First-principles data

r²SCAN+rVV10 gives CaPb2TeO6 (R-3, no. 148) a ΔH_f of -1.79 eV atom⁻¹.
r²SCAN+rVV10 gives a Zr2Sn(101) slab (I4/mcm, no. 140) a work function φ of 3.64 eV.